Computed values

| Formula | Symmetry | Method | E_form [eV atom⁻¹] | experimental value |
|---|---|---|---|---|
| tetragonal MnCoAl₂ | P4/mmm | DFT-r2SCAN | -0.41 | - |
| SrIr2O6 | P-31m | DFT-r2SCAN | -1.41 | - |
| hexagonal Li₂O₂ | P6₃/mmc | DFT-r2SCAN | -1.53 | formation enthalpy = -634.3 kJ/mol, or -1.644 eV/atom (298.15 K) |
| rhombohedral V₃MoO₆ | R3 | r2SCAN+U+rVV10 | -2.37 | - |
| tetragonal NdEuMn₄Ge₄ | P4/mmm | DFT-r2SCAN | -0.60 | - |
| antifluorite Na₂S | - | r2SCAN+rVV10 | -1.29 | formation enthalpy = -372 kJ/mol (cubic, 298 K) |
| orthorhombic TiPdGe | Pnma | DFT-r2SCAN | -0.73 | - |
| tetragonal CoZn₃ | I4/mmm | DFT-r2SCAN | -0.03 | - |
| trigonal Hf₄NbSn₃ | P3̄1m | DFT-r2SCAN | -0.42 | - |
| monoclinic Ti₅S₂ | C2/c | DFT-r2SCAN | -0.97 | - |
| orthorhombic LiAlSe₂ | Pna2₁ | DFT-r2SCAN | -1.26 | - |
| cubic Mn₂Co₂₁B₆ | Fm3̄m | DFT-r2SCAN | -0.11 | - |
| rhombohedral Al₂Zr₅N₃ | R3̄m | DFT-r2SCAN | -1.35 | - |
| monoclinic Mg₅VO₆ | C2/m | r2SCAN+U | -2.88 | - |
| hexagonal CaMg₅ | P6̄2m | DFT-r2SCAN | -0.02 | - |
| SrMg5Sn2 | Immm | DFT-r2SCAN | -0.30 | - |